DFT results

We ran LDA on Lu₃AsS₂ in P-3m1 and found that its formation energy from the elements is -1.91 eV per atom.